Calculated properties

Compound & Space group & Method & Result \\
\hline
Ba$_{2}$Ca$_{2}$Sr$_{5}$ & C2/m & DFT (r2SCAN) & nearest neighbours (Sr–Sr) 4.00 Å; nearest neighbours (Sr–Ca) 4.06 Å; nearest neighbours (Ba–Ba) 4.17 Å \\
Na$_{3}$NpSe$_{6}$Sn$_{2}$ & C2/m & r2SCAN+rVV10 & nearest neighbours (Np–Se) 2.82 Å; nearest neighbours (Sn–Se) 2.91 Å; nearest neighbours (Na–Se) 2.99 Å \\
Au$_{4}$Cu$_{2}$Zn$_{5}$ & P2/m & DFT (r2SCAN) & nearest neighbours (Cu–Cu) 2.44 Å; nearest neighbours (Cu–Zn) 2.48 Å; nearest neighbours (Au–Zn) 2.63 Å \\
C$_{4}$Ti$_{8}$Zn & C2/m & DFT (r2SCAN) & nearest neighbours (Ti–C) 2.09 Å; nearest neighbours (Ti–Zn) 2.96 Å \\
Sr2Mg2Al15 & R-3m & DFT (r2SCAN) & nearest neighbours (Al–Al) 2.74 Å; nearest neighbours (Mg–Mg) 2.87 Å; nearest neighbours (Sr–Al) 3.36 Å \\
AsFRuSr & P4/nmm & DFT (r2SCAN) & nearest neighbours (Ru–As) 2.43 Å; nearest neighbours (Sr–F) 2.48 Å \\
CaO$_{3}$S & Ama2 & DFT (r2SCAN) & nearest neighbours (S–O) 1.53 Å; nearest neighbours (Ca–O) 2.38 Å \\
Ag$_{3}$YZn & P2$_{1}$/m & DFT (r2SCAN) & nearest neighbours (Ag–Zn) 2.55 Å; nearest neighbours (Y–Zn) 3.12 Å \\
CuO$_{4}$P & I-4 & DFT (r2SCAN) & nearest neighbours (P–O) 1.54 Å; nearest neighbours (Cu–O) 1.83 Å \\
NbSc$_{2}$Si$_{2}$ & P4/mbm & DFT (r2SCAN) & nearest neighbours (Si–Si) 2.44 Å; nearest neighbours (Sc–Si) 2.72 Å; nearest neighbours (Nb–Si) 2.73 Å \\
IrPtRhZr & Pmmm & DFT (r2SCAN) & nearest neighbours (Rh–Pt) 2.79 Å; nearest neighbours (Zr–Ir) 2.79 Å \\
RbEuW2O8 & C2/c & DFT (r2SCAN) & nearest neighbours (W–O) 1.78 Å; nearest neighbours (Eu–O) 2.33 Å; nearest neighbours (Rb–O) 2.89 Å \\